When tungsten replacing indium adjacent to lithium replacing zinc in InGaZnO4 (P2/m) (Ga and Zn ordered in rows, charge 0, spin 1, on the In site with 6 O at a mean 2.19 Å, about C1 symmetry, nucleus: W with 6 O at 1.98 to 2.13 Å, part of the defect and with the most spin) is calculated with PBEsol on HSE06 geometries (remark: transition-metal guests' couplings missed their lab check; sensitive to the k-mesh; much of the isotropic part may be the PAW potential's error; the PAW potential made test molecules' isotropic parts too large; rough, as it's sensitive to the k-mesh; the orbital term is left out, and may be large; the isotropic part lacks core polarization), the isotropic component of the ¹⁸³W hyperfine interaction is -17.8 MHz. We ran HSE06 on substitutional tungsten in Ge (at the measured lattice, charge -1, spin 1/2, about D2d symmetry, nucleus: W with 4 Ge at 2.44 to 2.45 Å, part of the defect and with the most spin) (remark: transition-metal guests' couplings missed their lab check; much of the isotropic part may be the PAW potential's error; the PAW potential made test molecules' isotropic parts too large; the orbital term is left out, and may be large; the isotropic part lacks core polarization; in a test radical the isotropic part was over 25% off the all-electron value) and found that its isotropic component of the ¹⁸³W hyperfine interaction is -40.0 MHz. We ran DD-PBE0 on HSE06 geometries on tungsten replacing hafnium in HfO2 (Pca21) (charge -2, spin 1, about C1 symmetry, nucleus: W with 6 O at 2.09 to 2.32 Å and 1 Hf at 2.88 Å, part of the defect and with the most spin) (remark: transition-metal guests' couplings missed their lab check; this charge is never the stable one; much of the isotropic part may be the PAW potential's error; the PAW potential made test molecules' isotropic parts too large; the electron may be partly the host's own; the orbital term is left out, and may be large; the isotropic part lacks core polarization) and found that its isotropic component of the ¹⁸³W hyperfine interaction is -164 MHz.